Calculated properties

When conversion of the ring species cyclo[C(CH2CH2)CHCHCHCHCH]* to cyclo[C(CHCH2)CHCHCHCHCH]* with release of H* onto Ru(10-15) is calculated with harmonic transition-state theory on r2SCAN+rVV10//rev-vdW-DF2 (remark: the same calculation in rev-vdW-DF2 missed its lab check on barriers), the log10 of the forward rate constant in s⁻¹ (200 °C) is 9.9, the log10 of the forward rate constant in s⁻¹ (300 °C) is 10.5, the log10 of the forward rate constant in s⁻¹ (400 °C) is 10.9 and the log10 of the backward rate constant in s⁻¹ (300 °C, per site at unit coverages) is 1.9.

When MoN(CO)2* → MoN(CO)* + CO* on Mo(110) is calculated with harmonic transition-state theory on rev-vdW-DF2 (remark: this method missed its lab check on barriers), the log10 of the forward rate constant in s⁻¹ (200 °C) is 9.2, the log10 of the forward rate constant in s⁻¹ (300 °C) is 9.8, the log10 of the forward rate constant in s⁻¹ (400 °C) is 10.3 and the log10 of the backward rate constant in s⁻¹ (300 °C, per site at unit coverages) is 11.9.

When surface decomposition of SiH2Br2* to SiH2Br* + Br* on the Si termination of NbSi2(10-12) is calculated with harmonic transition-state theory on RPBE//rev-vdW-DF2 (remark: it probably has a faster way to split), the log10 of the forward rate constant in s⁻¹ (200 °C) is 11.2, the log10 of the forward rate constant in s⁻¹ (300 °C) is 11.5, the log10 of the forward rate constant in s⁻¹ (400 °C) is 11.6, the log10 of the backward rate constant in s⁻¹ (300 °C, per site at unit coverages) is 5.2 and the log10 of the reaction probability per collision from the gas (300 °C) is -4.9.

We ran harmonic transition-state theory on RPBE//rev-vdW-DF2 on loss of one Cl from SiCl3OC(CH3)(CHC(CH3)(O))* to form SiCl2OC(CH3)(CHC(CH3)(O))* and Cl* on mixed Co/Si-terminated CoSi(100) (remark: a lower, chelated state may have been missed) and found that its log10 of the forward rate constant in s⁻¹ (200 °C) is 5.3, its log10 of the forward rate constant in s⁻¹ (300 °C) is 6.6 and its log10 of the forward rate constant in s⁻¹ (400 °C) is 7.5.

When hfac* + N2H4* → Hhfac* + NH2NH* on Rh(211) (Hhfac: hexafluoroacetylacetone (enol), hfac: hexafluoroacetylacetonate) is calculated with harmonic transition-state theory on r2SCAN+rVV10//rev-vdW-DF2 (remark: the same calculation in rev-vdW-DF2 missed its lab check on barriers; a lower minimum lies just before the saddle; the slab's lower magnetic state isn't used), the log10 of the forward rate constant in s⁻¹ (200 °C, per site at unit coverages) is 8.3, the log10 of the forward rate constant in s⁻¹ (300 °C, per site at unit coverages) is 9.0 and the log10 of the forward rate constant in s⁻¹ (400 °C, per site at unit coverages) is 9.5.

When the reaction Co(iPr-amd)2* + O* → Co(CH3CH(CH2)NC(CH3)NCH(CH3)CH3)(iPr-amd)* + OH* on Co(0001) (iPr-amd: N,N'-diisopropylacetamidinate) is calculated with harmonic transition-state theory on r2SCAN+rVV10//rev-vdW-DF2 (remark: the same calculation in rev-vdW-DF2 missed its lab check on barriers; its magnetic state may differ from rev-vdW-DF2's; the barrier may be far too high, as the path may not begin at the reactant's lowest pose), the log10 of the forward rate constant in s⁻¹ (200 °C, per site at unit coverages) is -7.8, the log10 of the forward rate constant in s⁻¹ (300 °C, per site at unit coverages) is -4.5, the log10 of the forward rate constant in s⁻¹ (400 °C, per site at unit coverages) is -2.2 and the log10 of the backward rate constant in s⁻¹ (300 °C, per site at unit coverages) is -7.7.

When the reaction RuF5* + AlH2* → RuF4* + AlH2F* on Al-terminated RuAl(100) is calculated with harmonic transition-state theory on rev-vdW-DF2 (remark: this method missed its lab check on barriers), the log10 of the forward rate constant in s⁻¹ (200 °C, per site at unit coverages) is 4.0, the log10 of the forward rate constant in s⁻¹ (300 °C, per site at unit coverages) is 5.7, the log10 of the forward rate constant in s⁻¹ (400 °C, per site at unit coverages) is 6.8 and the log10 of the backward rate constant in s⁻¹ (300 °C, per site at unit coverages) is -12.8.

We ran harmonic transition-state theory on RPBE//rev-vdW-DF2 on the reaction N2* → 2 N* on Al-terminated Al3Ti(110) (remark: the reactant is unbound in this method, so this means little) and found that its log10 of the forward rate constant in s⁻¹ (200 °C) is 10.1, its log10 of the forward rate constant in s⁻¹ (300 °C) is 10.7 and its log10 of the forward rate constant in s⁻¹ (400 °C) is 11.1.

When I atom transfer from adsorbed AlH(CH3)2I to the Al-terminated θ-CuAl2(001) surface, leaving AlH(CH3)2* is calculated with harmonic transition-state theory on optB88-vdW//rev-vdW-DF2 (remark: the same calculation in rev-vdW-DF2 missed its lab check on barriers), the log10 of the forward rate constant in s⁻¹ (200 °C) is 11.7, the log10 of the forward rate constant in s⁻¹ (300 °C) is 11.7, the log10 of the forward rate constant in s⁻¹ (400 °C) is 11.8 and the log10 of the backward rate constant in s⁻¹ (300 °C, per site at unit coverages) is 11.8.

When the reaction cyclo[C(CH2CH3)(SiH)CHCHCHCH]* → (EtCp)* + SiH* on Ni/Si-terminated NiSi(010) (axes b < a < c) is calculated with harmonic transition-state theory on r2SCAN+rVV10//rev-vdW-DF2 (remark: the same calculation in rev-vdW-DF2 missed its lab check on barriers), the log10 of the forward rate constant in s⁻¹ (200 °C) is 4.6, the log10 of the forward rate constant in s⁻¹ (300 °C) is 6.1, the log10 of the forward rate constant in s⁻¹ (400 °C) is 7.2 and the log10 of the backward rate constant in s⁻¹ (300 °C, per site at unit coverages) is 2.0.

When Ta(CH3O)3(NH3)(ads) → Ta(CH3O)3(ads) + NH3(ads) on ε-TaN(10-11) (N termination) is calculated with harmonic transition-state theory on r2SCAN+rVV10//rev-vdW-DF2 (remark: the same calculation in rev-vdW-DF2 missed its lab check on barriers), the log10 of the forward rate constant in s⁻¹ (200 °C) is 3.1, the log10 of the forward rate constant in s⁻¹ (300 °C) is 4.9, the log10 of the forward rate constant in s⁻¹ (400 °C) is 6.3 and the log10 of the backward rate constant in s⁻¹ (300 °C, per site at unit coverages) is -3.8.

We ran harmonic transition-state theory on optB88-vdW//rev-vdW-DF2 on the reaction W(CH3C(CH2)(CH3)N)* → W* + CH3C(CH2)(CH3)N* on Si-terminated tetragonal WSi2(112) (remark: the same calculation in rev-vdW-DF2 missed its lab check on barriers; the saddle has no imaginary mode on a rigid slab; the barrier may be too low, as DFT didn't follow the whole path; a much lower path may exist; an earlier saddle may be higher) and found that its log10 of the forward rate constant in s⁻¹ (200 °C) is -4.4, its log10 of the forward rate constant in s⁻¹ (300 °C) is -1.5, its log10 of the forward rate constant in s⁻¹ (400 °C) is 0.5 and its log10 of the backward rate constant in s⁻¹ (300 °C, per site at unit coverages) is 3.6.

When cleavage of bromine from surface-bound SiBrI, with SiI and Br both staying adsorbed, on tetragonal MoSi2(112) terminated by silicon is calculated with harmonic transition-state theory on optB88-vdW//rev-vdW-DF2 (remark: the same calculation in rev-vdW-DF2 missed its lab check on barriers), the log10 of the forward rate constant in s⁻¹ (200 °C) is 10.4, the log10 of the forward rate constant in s⁻¹ (300 °C) is 10.8 and the log10 of the forward rate constant in s⁻¹ (400 °C) is 11.0.

We ran harmonic transition-state theory on RPBE//rev-vdW-DF2 on cyclo[CCCH2CH2CHCCH2CH]* → CCH2CH2CHCCH2CHC* on Ir(211) and found that its log10 of the forward rate constant in s⁻¹ (200 °C) is 4.4, its log10 of the forward rate constant in s⁻¹ (300 °C) is 6.0, its log10 of the forward rate constant in s⁻¹ (400 °C) is 7.1 and its log10 of the backward rate constant in s⁻¹ (300 °C) is 5.4.

We ran harmonic transition-state theory on r2SCAN+rVV10//rev-vdW-DF2 on the reaction AlCpCl* → Al(Cp)* + Cl* on Al-terminated γ-TiAl(110) (remark: the same calculation in rev-vdW-DF2 missed its lab check on barriers; the slab's lower magnetic state isn't used) and found that its log10 of the forward rate constant in s⁻¹ (200 °C) is 9.4, its log10 of the forward rate constant in s⁻¹ (300 °C) is 10.0, its log10 of the forward rate constant in s⁻¹ (400 °C) is 10.4 and its log10 of the backward rate constant in s⁻¹ (300 °C, per site at unit coverages) is 11.4.

When decomposition of adsorbed CCN to adsorbed CN and adsorbed atomic carbon on Al/Sc-terminated Al3Sc(111) is calculated with harmonic transition-state theory on optB88-vdW//rev-vdW-DF2 (remark: the same calculation in rev-vdW-DF2 missed its lab check on barriers), the log10 of the forward rate constant in s⁻¹ (200 °C) is -1.9, the log10 of the forward rate constant in s⁻¹ (300 °C) is 0.7 and the log10 of the forward rate constant in s⁻¹ (400 °C) is 2.6.

We ran harmonic transition-state theory on optB88-vdW//rev-vdW-DF2 on the reaction (Cp)* → CHCHCHCHCH* on Si-terminated PtSi(011) (axes b < a < c) (remark: the same calculation in rev-vdW-DF2 missed its lab check on barriers) and found that its log10 of the forward rate constant in s⁻¹ (200 °C) is -3.1, its log10 of the forward rate constant in s⁻¹ (300 °C) is -0.1, its log10 of the forward rate constant in s⁻¹ (400 °C) is 2.0 and its log10 of the backward rate constant in s⁻¹ (300 °C) is 0.0.

We ran harmonic transition-state theory on rev-vdW-DF2 on CH3CH(CH3)O(ads) → CH3C(CH3)O(ads) + H(ads) on the W(110) surface (remark: this method missed its lab check on barriers) and found that its log10 of the forward rate constant in s⁻¹ (200 °C) is 5.5, its log10 of the forward rate constant in s⁻¹ (300 °C) is 6.8, its log10 of the forward rate constant in s⁻¹ (400 °C) is 7.7 and its log10 of the backward rate constant in s⁻¹ (300 °C, per site at unit coverages) is 4.6.

We ran harmonic transition-state theory on RPBE//rev-vdW-DF2 on CH3CH(CH2)NCHCNC* dissociation to CH3C(CH2)NCHCNC* + H* on Ni-terminated δ-Ni2Si(100) (cell axes ordered b < a < c) and found that its log10 of the forward rate constant in s⁻¹ (200 °C) is 5.5, its log10 of the forward rate constant in s⁻¹ (300 °C) is 6.8, its log10 of the forward rate constant in s⁻¹ (400 °C) is 7.7 and its log10 of the backward rate constant in s⁻¹ (300 °C, per site at unit coverages) is 6.2.

We ran harmonic transition-state theory on rev-vdW-DF2 on the reaction SiH3SiH2SiH2* → SiH2SiH2* + SiH3* on Si/Ti-terminated C54-TiSi2(131) (axes a < b < c) (remark: this method missed its lab check on barriers; a bond is so stretched that an adsorbate may be little more than its pieces; the path may not begin at the reactant's pose) and found that its log10 of the forward rate constant in s⁻¹ (200 °C) is 7.5, its log10 of the forward rate constant in s⁻¹ (300 °C) is 8.4 and its log10 of the forward rate constant in s⁻¹ (400 °C) is 9.1.

When the conversion of surface-bound Me-amd and N2H4 into surface-bound HMe-amd and NH2NH on copper (111) (HMe-amd: N,N'-dimethylacetamidine, Me-amd: N,N'-dimethylacetamidinate) is calculated with harmonic transition-state theory on optB88-vdW//rev-vdW-DF2 (remark: the same calculation in rev-vdW-DF2 missed its lab check on barriers), the log10 of the forward rate constant in s⁻¹ (200 °C, per site at unit coverages) is 7.4, the log10 of the forward rate constant in s⁻¹ (300 °C, per site at unit coverages) is 8.0, the log10 of the forward rate constant in s⁻¹ (400 °C, per site at unit coverages) is 8.4 and the log10 of the backward rate constant in s⁻¹ (300 °C, per site at unit coverages) is 9.8.

When the dissociation of adsorbed SiH into adsorbed H and Si on Ni(111) is calculated with harmonic transition-state theory on optB88-vdW//rev-vdW-DF2 (remark: the same calculation in rev-vdW-DF2 missed its lab check on barriers; the saddle is mainly another motion than the bond's breaking), the log10 of the forward rate constant in s⁻¹ (200 °C) is 7.2, the log10 of the forward rate constant in s⁻¹ (300 °C) is 8.3, the log10 of the forward rate constant in s⁻¹ (400 °C) is 9.0 and the log10 of the backward rate constant in s⁻¹ (300 °C, per site at unit coverages) is 7.0.

When the step SiH4* + Cl* → SiH3* + HCl* on TaSi2(10-12) with Si termination is calculated with harmonic transition-state theory on RPBE//rev-vdW-DF2 (remark: only an estimate, as no saddle converged), the log10 of the forward rate constant in s⁻¹ (200 °C, per site at unit coverages) is -1.7, the log10 of the forward rate constant in s⁻¹ (300 °C, per site at unit coverages) is 1.1, the log10 of the forward rate constant in s⁻¹ (400 °C, per site at unit coverages) is 3.0 and the log10 of the backward rate constant in s⁻¹ (300 °C, per site at unit coverages) is 5.6.

When the reaction Ti(NH2)(Cp)* → TiCp(NH)* + H* on N/Ti-terminated TiN(100) is calculated with harmonic transition-state theory on RPBE//rev-vdW-DF2, the log10 of the forward rate constant in s⁻¹ (200 °C) is 2.8, the log10 of the forward rate constant in s⁻¹ (300 °C) is 4.5, the log10 of the forward rate constant in s⁻¹ (400 °C) is 5.8 and the log10 of the backward rate constant in s⁻¹ (300 °C, per site at unit coverages) is 7.0.